Relaxed structures from a DFT study of Co on Al's site at the threading edge (a-type) dislocation in AlN (P63mc)

They can include metastable forms and reference structures, such as a clean host or a free molecule. Learned potentials proposed many of the starting structures, and made any amorphous part.

The defect in the dipole's cell (Al339CoN340, net moment 4 μB), relaxed in r2SCAN:
680
Lattice="26.4386 0 -0.0002 1.6211 26.9622 -0.0001 0 0 9.9566" pbc="T T T"
Al 20.938 19.044 0
Al 23.449 19.021 0.003
Al 20.378 21.891 0.013
Al 23.943 21.864 0.008
N 8.981 9.058 1.821
N 22.189 16.232 1.841
N 18.92 0.208 1.899
N 22.187 0.181 1.898
N 15.625 0.344 1.9
N 25.479 0.264 1.898
N 2.366 0.423 1.898
N 12.301 0.54 1.901
N 5.695 0.588 1.9
N 8.998 0.649 1.902
N 20.569 2.834 1.895
N 23.808 2.847 1.895
N 0.64 2.942 1.896
N 17.324 2.905 1.897
N 3.957 3.103 1.898
N 14.035 3.061 1.9
N 7.323 3.301 1.902
N 10.681 3.279 1.902
N 19.007 5.523 1.893
N 22.189 5.489 1.891
N 25.38 5.533 1.892
N 15.803 5.636 1.898
N 2.167 5.655 1.897
N 12.528 5.841 1.906
N 5.463 5.869 1.906
N 8.983 6.244 1.931
N 20.658 8.191 1.883
N 23.725 8.192 1.883
N 17.613 8.285 1.884
N 26.778 8.29 1.883
N 3.334 8.477 1.879
N 14.625 8.464 1.881
N 11.751 8.736 1.858
N 6.205 8.762 1.855
N 22.191 10.886 1.873
N 19.209 10.955 1.875
N 25.176 10.952 1.875
N 1.68 11.143 1.877
N 16.27 11.142 1.878
N 4.584 11.386 1.871
N 13.367 11.374 1.873
N 7.483 11.625 1.857
N 10.477 11.619 1.858
N 20.716 13.609 1.864
N 23.665 13.603 1.864
N 17.807 13.818 1.875
N 26.578 13.808 1.873
N 3.049 14.044 1.875
N 14.897 14.044 1.876
N 5.981 14.245 1.871
N 11.972 14.243 1.871
N 8.978 14.314 1.869
N 19.332 16.474 1.867
N 25.049 16.454 1.865
N 1.508 16.706 1.877
N 16.433 16.719 1.877
N 4.457 16.892 1.876
N 13.488 16.898 1.876
N 7.463 16.989 1.878
N 10.488 16.991 1.878
N 20.906 19.132 1.855
N 23.479 19.116 1.854
N 18.075 19.375 1.875
N 26.297 19.352 1.874
N 2.833 19.523 1.88
N 15.104 19.543 1.881
N 5.886 19.636 1.88
N 12.059 19.647 1.881
N 8.975 19.69 1.936
N 23.932 21.835 1.905
N 20.399 21.856 1.905
N 27.317 22.048 1.898
N 17.034 22.089 1.898
N 4.151 22.211 1.893
N 13.783 22.247 1.894
N 7.371 22.311 1.895
N 10.579 22.325 1.895
N 22.169 24.473 1.903
N 25.494 24.542 1.902
N 18.846 24.589 1.903
N 2.396 24.717 1.898
N 15.518 24.79 1.899
N 5.702 24.877 1.897
N 12.237 24.931 1.899
N 8.976 24.958 1.898
Al 22.188 20.661 2.373
Al 18.934 2.015 2.475
Al 22.189 1.987 2.475
Al 15.654 2.15 2.475
Al 25.459 2.064 2.475
Al 2.327 2.217 2.476
Al 12.329 2.349 2.477
Al 5.668 2.393 2.476
Al 8.998 2.466 2.476
Al 20.59 4.632 2.477
Al 23.792 4.644 2.477
Al 0.579 4.735 2.478
Al 17.381 4.704 2.478
Al 3.853 4.893 2.48
Al 14.131 4.856 2.48
Al 7.223 5.097 2.497
Al 10.789 5.071 2.503
Al 19.105 7.319 2.48
Al 22.191 7.284 2.479
Al 25.283 7.328 2.48
Al 1.909 7.447 2.482
Al 16.05 7.431 2.482
Al 4.902 7.635 2.484
Al 13.062 7.613 2.485
Al 7.718 7.939 2.492
Al 10.229 7.917 2.49
Al 20.681 9.981 2.478
Al 23.702 9.982 2.478
Al 17.684 10.081 2.479
Al 26.704 10.084 2.479
Al 3.215 10.275 2.477
Al 14.739 10.265 2.478
Al 6.113 10.536 2.474
Al 11.839 10.517 2.474
Al 8.978 10.759 2.472
Al 19.208 12.738 2.476
Al 22.189 12.662 2.474
Al 25.173 12.734 2.476
Al 1.664 12.939 2.475
Al 16.284 12.941 2.475
Al 4.575 13.174 2.475
Al 13.375 13.166 2.475
Al 7.495 13.377 2.477
Al 10.459 13.372 2.477
Al 20.702 15.371 2.472
Al 23.673 15.364 2.472
Al 17.812 15.611 2.474
Al 26.57 15.597 2.474
Al 3.038 15.837 2.475
Al 14.907 15.84 2.475
Al 5.983 16.02 2.477
Al 11.966 16.019 2.477
Al 8.976 16.085 2.477
Al 22.187 17.961 2.453
Al 24.958 18.235 2.467
Al 19.42 18.261 2.467
Al 1.4 18.499 2.475
Al 16.536 18.515 2.476
Al 4.39 18.677 2.474
Al 13.553 18.685 2.474
Al 7.436 18.772 2.475
Al 10.514 18.774 2.475
Al 18.628 21.114 2.451
Al 25.718 21.083 2.45
Al 2.57 21.295 2.468
Al 15.355 21.319 2.468
Al 5.789 21.419 2.473
Al 12.156 21.432 2.473
Al 8.977 21.48 2.48
Al 23.843 23.636 2.464
Al 20.488 23.656 2.464
Al 27.208 23.833 2.471
Al 17.134 23.879 2.471
Al 4.085 23.997 2.473
Al 13.844 24.038 2.474
Al 7.354 24.101 2.476
Al 10.599 24.116 2.476
Al 22.17 26.293 2.471
Al 25.468 26.35 2.472
Al 18.871 26.4 2.472
Al 2.356 26.51 2.474
Al 15.549 26.593 2.474
Al 5.68 26.672 2.475
Al 12.251 26.734 2.475
Al 8.977 26.759 2.475
N 7.688 7.845 4.343
N 10.261 7.829 4.344
N 8.977 10.729 4.33
N 20.69 15.341 4.347
N 23.684 15.335 4.347
N 22.186 17.902 4.31
N 19.416 18.226 4.347
N 24.962 18.198 4.345
N 18.933 2.035 4.386
N 22.19 2.006 4.385
N 25.461 2.089 4.385
N 2.329 2.246 4.387
N 15.65 2.173 4.388
N 5.672 2.421 4.392
N 12.322 2.375 4.392
N 8.998 2.49 4.393
N 20.591 4.644 4.38
N 17.385 4.717 4.383
N 23.792 4.658 4.38
N 0.575 4.753 4.382
N 3.848 4.914 4.387
N 14.134 4.874 4.388
N 7.234 5.127 4.395
N 10.768 5.106 4.394
N 19.11 7.316 4.372
N 22.192 7.285 4.372
N 25.278 7.328 4.371
N 1.894 7.439 4.37
N 16.065 7.42 4.371
N 4.869 7.609 4.363
N 13.092 7.587 4.365
N 20.678 9.971 4.366
N 23.704 9.972 4.366
N 17.678 10.064 4.367
N 26.709 10.069 4.366
N 14.734 10.243 4.367
N 3.22 10.255 4.366
N 6.117 10.507 4.354
N 11.835 10.487 4.356
N 22.189 12.646 4.358
N 19.195 12.717 4.361
N 25.186 12.714 4.36
N 1.679 12.917 4.365
N 16.27 12.918 4.366
N 13.361 13.143 4.364
N 4.588 13.152 4.363
N 7.502 13.357 4.353
N 10.451 13.352 4.353
N 17.8 15.587 4.361
N 26.582 15.574 4.36
N 3.048 15.818 4.366
N 14.897 15.82 4.367
N 5.99 16.007 4.363
N 11.959 16.005 4.363
N 8.976 16.073 4.361
N 1.393 18.484 4.369
N 16.543 18.498 4.37
N 4.387 18.671 4.37
N 13.555 18.677 4.371
N 7.438 18.768 4.374
N 10.512 18.769 4.374
N 22.184 20.717 4.421
N 18.639 21.121 4.395
N 25.703 21.091 4.395
N 2.56 21.307 4.387
N 15.365 21.327 4.387
N 5.785 21.431 4.381
N 12.161 21.441 4.381
N 8.977 21.483 4.386
N 20.486 23.684 4.391
N 23.843 23.661 4.391
N 17.133 23.902 4.389
N 27.208 23.859 4.387
N 4.086 24.022 4.386
N 7.357 24.12 4.386
N 10.599 24.133 4.386
N 13.843 24.058 4.387
N 22.169 26.314 4.39
N 18.867 26.424 4.39
N 25.47 26.375 4.388
N 2.359 26.541 4.387
N 15.543 26.619 4.389
N 5.685 26.7 4.388
N 8.978 26.783 4.389
N 12.248 26.756 4.389
Al 12.54 5.848 4.941
Al 5.448 5.878 4.939
Al 8.978 6.301 4.862
Al 8.979 8.999 4.942
Al 18.917 0.232 4.963
Al 22.189 0.205 4.963
Al 25.483 0.293 4.963
Al 15.62 0.371 4.963
Al 2.369 0.454 4.964
Al 5.697 0.613 4.963
Al 12.297 0.564 4.962
Al 8.997 0.67 4.962
Al 17.324 2.925 4.962
Al 20.569 2.852 4.963
Al 23.809 2.868 4.962
Al 0.64 2.967 4.962
Al 3.956 3.13 4.96
Al 14.034 3.084 4.96
Al 7.323 3.327 4.954
Al 10.679 3.306 4.954
Al 19.011 5.532 4.962
Al 22.19 5.5 4.962
Al 25.376 5.545 4.961
Al 15.813 5.644 4.958
Al 2.156 5.667 4.956
Al 20.659 8.189 4.965
Al 23.724 8.191 4.964
Al 17.616 8.277 4.966
Al 26.775 8.284 4.965
Al 14.631 8.447 4.965
Al 3.328 8.462 4.964
Al 6.209 8.725 4.956
Al 11.747 8.7 4.956
Al 19.202 10.941 4.967
Al 22.191 10.875 4.966
Al 25.183 10.939 4.966
Al 1.69 11.124 4.965
Al 16.26 11.122 4.965
Al 4.596 11.363 4.963
Al 13.355 11.351 4.963
Al 7.493 11.596 4.961
Al 10.465 11.589 4.961
Al 20.708 13.588 4.966
Al 23.672 13.583 4.966
Al 17.793 13.795 4.964
Al 26.591 13.786 4.964
Al 3.064 14.022 4.964
Al 14.883 14.021 4.965
Al 5.993 14.226 4.965
Al 11.959 14.223 4.965
Al 8.977 14.298 4.963
Al 22.189 16.202 4.961
Al 19.328 16.445 4.962
Al 25.053 16.424 4.963
Al 1.513 16.685 4.966
Al 16.428 16.697 4.966
Al 4.463 16.877 4.968
Al 13.483 16.881 4.968
Al 7.464 16.977 4.964
Al 10.486 16.978 4.963
Al 20.938 19.044 4.979
Al 23.449 19.021 4.981
Al 18.106 19.349 4.973
Al 26.265 19.326 4.973
Al 2.818 19.514 4.971
Al 15.117 19.531 4.971
Al 5.881 19.635 4.967
Al 12.064 19.644 4.967
Al 8.975 19.681 4.957
Al 20.378 21.891 4.991
Al 23.944 21.864 4.986
Al 17.037 22.106 4.969
Al 27.312 22.069 4.969
Al 4.147 22.228 4.967
Al 7.371 22.323 4.968
Al 10.579 22.335 4.968
Al 13.787 22.26 4.967
Al 22.168 24.497 4.965
Al 18.839 24.615 4.965
Al 25.498 24.569 4.965
Al 2.398 24.746 4.966
Al 15.514 24.814 4.965
Al 5.705 24.901 4.966
Al 12.234 24.949 4.965
Al 8.977 24.978 4.966
N 11.751 8.735 6.836
N 6.205 8.762 6.834
N 8.981 9.058 6.799
N 4.584 11.386 6.849
N 7.483 11.625 6.835
N 10.477 11.618 6.836
N 20.716 13.609 6.843
N 23.665 13.603 6.842
N 5.981 14.245 6.849
N 11.972 14.243 6.849
N 8.978 14.312 6.847
N 22.189 16.232 6.819
N 19.332 16.474 6.845
N 25.049 16.454 6.844
N 7.464 16.984 6.849
N 10.487 16.986 6.849
N 20.906 19.132 6.833
N 23.479 19.116 6.833
N 18.92 0.208 6.877
N 22.187 0.181 6.877
N 15.625 0.344 6.878
N 25.48 0.264 6.877
N 2.366 0.423 6.876
N 12.301 0.54 6.879
N 5.696 0.588 6.878
N 8.998 0.649 6.88
N 20.569 2.834 6.873
N 23.808 2.847 6.873
N 0.64 2.941 6.875
N 17.324 2.905 6.875
N 3.957 3.103 6.877
N 14.035 3.061 6.878
N 7.323 3.301 6.88
N 10.681 3.278 6.88
N 19.007 5.523 6.871
N 22.189 5.489 6.869
N 25.38 5.533 6.871
N 15.803 5.636 6.876
N 2.167 5.655 6.876
N 12.528 5.841 6.884
N 5.463 5.869 6.884
N 8.983 6.244 6.91
N 20.658 8.191 6.861
N 23.725 8.192 6.861
N 17.613 8.285 6.862
N 26.778 8.29 6.861
N 3.334 8.477 6.858
N 14.625 8.464 6.859
N 22.191 10.886 6.852
N 19.209 10.955 6.854
N 25.176 10.952 6.853
N 1.68 11.143 6.855
N 16.27 11.142 6.856
N 13.367 11.374 6.851
N 17.807 13.818 6.853
N 26.578 13.808 6.852
N 3.049 14.044 6.854
N 14.897 14.044 6.855
N 1.508 16.706 6.855
N 16.433 16.719 6.856
N 4.458 16.892 6.855
N 13.488 16.898 6.856
N 18.075 19.375 6.854
N 26.297 19.352 6.853
N 2.834 19.523 6.859
N 15.103 19.542 6.86
N 5.885 19.637 6.856
N 12.06 19.648 6.856
N 8.975 19.681 6.855
N 23.932 21.835 6.884
N 20.399 21.856 6.883
N 27.317 22.048 6.876
N 17.034 22.088 6.877
N 4.151 22.211 6.872
N 13.783 22.247 6.872
N 7.371 22.307 6.871
N 10.578 22.321 6.871
N 22.169 24.473 6.881
N 25.494 24.542 6.88
N 18.846 24.589 6.881
N 2.396 24.717 6.876
N 15.518 24.79 6.877
N 5.703 24.875 6.875
N 12.235 24.929 6.876
N 8.976 24.956 6.877
Al 8.978 10.759 7.45
Al 22.187 17.961 7.431
Al 24.958 18.235 7.445
Al 19.419 18.261 7.445
Al 7.441 18.769 7.437
Al 10.508 18.771 7.438
Al 22.188 20.661 7.351
Al 18.627 21.114 7.43
Al 25.718 21.083 7.428
Al 2.57 21.295 7.445
Al 15.355 21.318 7.446
Al 5.789 21.418 7.45
Al 8.977 21.465 7.446
Al 23.843 23.636 7.443
Al 20.488 23.656 7.442
Al 27.209 23.833 7.449
Al 17.134 23.879 7.449
Al 22.17 26.293 7.45
Al 18.934 2.015 7.453
Al 22.189 1.987 7.453
Al 15.654 2.15 7.454
Al 25.459 2.064 7.454
Al 2.328 2.217 7.455
Al 12.329 2.349 7.455
Al 5.668 2.393 7.455
Al 8.998 2.466 7.455
Al 20.59 4.632 7.455
Al 23.793 4.644 7.455
Al 0.579 4.735 7.456
Al 17.381 4.704 7.456
Al 3.853 4.893 7.458
Al 14.131 4.856 7.459
Al 7.223 5.097 7.476
Al 10.789 5.071 7.481
Al 19.105 7.319 7.458
Al 22.191 7.284 7.457
Al 25.283 7.328 7.458
Al 1.909 7.447 7.46
Al 16.05 7.431 7.461
Al 4.902 7.635 7.462
Al 13.062 7.613 7.463
Al 7.718 7.939 7.47
Al 10.229 7.917 7.468
Al 20.681 9.981 7.456
Al 23.702 9.982 7.456
Al 17.684 10.081 7.457
Al 26.704 10.084 7.457
Al 3.215 10.275 7.455
Al 14.739 10.265 7.456
Al 6.113 10.536 7.452
Al 11.839 10.516 7.452
Al 19.208 12.738 7.454
Al 22.189 12.662 7.453
Al 25.173 12.734 7.454
Al 1.664 12.939 7.454
Al 16.284 12.941 7.454
Al 4.575 13.174 7.453
Al 13.374 13.166 7.453
Al 7.494 13.376 7.455
Al 10.459 13.371 7.455
Al 20.702 15.371 7.45
Al 23.673 15.364 7.45
Al 17.811 15.611 7.452
Al 26.571 15.597 7.452
Al 3.038 15.837 7.454
Al 14.907 15.84 7.454
Al 5.985 16.021 7.455
Al 11.964 16.02 7.455
Al 8.976 16.084 7.454
Al 1.4 18.499 7.454
Al 16.536 18.515 7.454
Al 4.392 18.678 7.454
Al 13.55 18.685 7.454
Al 12.157 21.43 7.45
Al 4.086 23.997 7.451
Al 13.844 24.038 7.452
Al 7.355 24.097 7.455
Al 10.598 24.113 7.455
Al 25.468 26.35 7.451
Al 18.871 26.4 7.45
Al 2.356 26.51 7.453
Al 15.548 26.593 7.452
Al 5.681 26.671 7.453
Al 12.25 26.732 7.453
Al 8.977 26.758 7.453
N 25.278 7.328 9.35
N 1.894 7.439 9.348
N 16.065 7.42 9.349
N 4.869 7.609 9.341
N 13.093 7.586 9.343
N 7.688 7.844 9.322
N 10.262 7.829 9.322
N 20.678 9.971 9.344
N 23.704 9.972 9.344
N 17.678 10.064 9.345
N 26.709 10.069 9.344
N 14.734 10.243 9.345
N 3.22 10.254 9.344
N 6.117 10.506 9.332
N 11.836 10.486 9.334
N 8.977 10.727 9.308
N 22.189 12.646 9.337
N 19.195 12.717 9.339
N 25.186 12.714 9.338
N 1.678 12.917 9.343
N 16.27 12.918 9.344
N 13.362 13.142 9.342
N 4.587 13.15 9.341
N 10.452 13.349 9.331
N 7.501 13.354 9.331
N 20.69 15.341 9.325
N 23.684 15.335 9.325
N 17.8 15.587 9.34
N 26.582 15.574 9.339
N 3.047 15.818 9.344
N 14.897 15.82 9.345
N 5.988 16 9.342
N 11.96 15.998 9.342
N 8.976 16.068 9.34
N 22.186 17.902 9.289
N 19.416 18.226 9.325
N 24.962 18.198 9.323
N 1.393 18.484 9.347
N 16.543 18.498 9.348
N 7.408 18.731 9.324
N 10.541 18.733 9.324
N 18.933 2.035 9.364
N 22.19 2.006 9.363
N 25.461 2.089 9.363
N 2.329 2.247 9.365
N 15.651 2.173 9.366
N 5.672 2.421 9.37
N 12.323 2.376 9.37
N 8.998 2.49 9.371
N 20.591 4.644 9.359
N 17.385 4.717 9.361
N 23.792 4.658 9.358
N 0.575 4.753 9.36
N 3.848 4.914 9.365
N 14.134 4.874 9.366
N 7.234 5.127 9.373
N 10.768 5.106 9.373
N 19.11 7.316 9.35
N 22.192 7.285 9.35
N 4.386 18.672 9.35
N 13.556 18.677 9.351
N 22.184 20.717 9.399
N 18.639 21.121 9.373
N 25.702 21.091 9.373
N 2.559 21.307 9.365
N 15.365 21.327 9.365
N 5.784 21.429 9.36
N 12.162 21.44 9.36
N 8.978 21.538 9.357
N 20.486 23.684 9.369
N 23.843 23.661 9.369
N 17.133 23.903 9.367
N 27.207 23.859 9.366
N 4.085 24.022 9.365
N 7.352 24.125 9.365
N 10.604 24.139 9.365
N 13.844 24.058 9.365
N 22.169 26.314 9.368
N 18.867 26.424 9.368
N 25.47 26.375 9.367
N 2.359 26.541 9.365
N 15.544 26.619 9.368
N 5.683 26.703 9.366
N 8.978 26.783 9.367
N 12.249 26.759 9.367
Al 8.978 6.3 9.84
Al 18.917 0.232 9.941
Al 22.189 0.205 9.941
Al 25.483 0.293 9.941
Al 15.62 0.371 9.941
Al 2.368 0.455 9.942
Al 5.697 0.614 9.941
Al 12.298 0.565 9.94
Al 8.997 0.67 9.94
Al 17.324 2.925 9.94
Al 20.569 2.852 9.941
Al 23.809 2.868 9.941
Al 0.64 2.967 9.94
Al 3.956 3.13 9.938
Al 14.034 3.084 9.938
Al 7.323 3.327 9.932
Al 10.679 3.306 9.932
Al 19.011 5.533 9.94
Al 22.19 5.5 9.94
Al 25.376 5.545 9.939
Al 15.813 5.644 9.936
Al 2.156 5.667 9.935
Al 12.54 5.848 9.919
Al 5.448 5.878 9.917
Al 20.659 8.189 9.943
Al 23.724 8.191 9.943
Al 17.616 8.277 9.944
Al 26.775 8.284 9.943
Al 14.631 8.447 9.944
Al 3.327 8.461 9.943
Al 6.209 8.725 9.934
Al 11.747 8.7 9.934
Al 8.979 8.999 9.92
Al 19.202 10.941 9.945
Al 22.191 10.875 9.945
Al 25.182 10.939 9.944
Al 1.69 11.124 9.943
Al 16.26 11.122 9.943
Al 13.356 11.349 9.942
Al 4.596 11.362 9.941
Al 7.493 11.594 9.939
Al 10.465 11.588 9.939
Al 20.708 13.588 9.944
Al 23.672 13.583 9.944
Al 17.793 13.795 9.942
Al 26.591 13.786 9.942
Al 3.064 14.022 9.942
Al 14.883 14.021 9.943
Al 5.992 14.222 9.943
Al 11.96 14.218 9.943
Al 8.977 14.293 9.941
Al 22.189 16.202 9.939
Al 19.328 16.445 9.941
Al 25.053 16.424 9.941
Al 1.513 16.685 9.945
Al 16.428 16.697 9.945
Al 4.464 16.876 9.945
Al 13.481 16.881 9.945
Al 7.464 16.965 9.95
Al 10.486 16.966 9.949
Al 2.817 19.515 9.95
Al 15.118 19.532 9.949
Al 5.882 19.635 9.948
Al 12.062 19.644 9.948
Co 8.973 19.69 9.935
Al 17.038 22.106 9.947
Al 27.312 22.069 9.948
Al 4.146 22.228 9.946
Al 13.788 22.259 9.945
Al 22.168 24.497 9.943
Al 18.839 24.615 9.944
Al 25.497 24.57 9.943
Al 2.397 24.747 9.944
Al 15.515 24.814 9.943
Al 5.702 24.904 9.945
Al 8.977 24.977 9.943
Al 12.237 24.953 9.944
Al 18.106 19.349 9.951
Al 26.265 19.326 9.951
Al 7.361 22.33 9.951
Al 10.59 22.342 9.951
